transition-state theory on rev-vdW-DF2//r2SCAN+rVV10 (no better than guessing on published processes) gives the initial uptake of bis(tert-butylimido)bis(dimethylamido)molybdenum after the inhibitor butanal (100 Pa; a layer with a one-molecule gap in each cell wherever it stays) on bare W(110) versus amorphous Si3N4 with 4.3 NH2 and 4.3 NH per nm² (precursor supplied at 10 Pa) (remark: this method missed its lab check on sticking probabilities; first steps on ideal surfaces, not a film's selectivity; one patch of a glass that a learned potential made; the limits are for a further step that takes 1 s or no time; the slab has a lower form; this approach missed its lab check on selectivity; uptake on W(110) is rough) a lower bound on the orders of magnitude by which uptake is faster on W(110) than on Si3N4 at 350 °C of -13.9 and an upper estimate of log10 of the uptake rate on W(110) relative to Si3N4 at 350 °C of -11.8.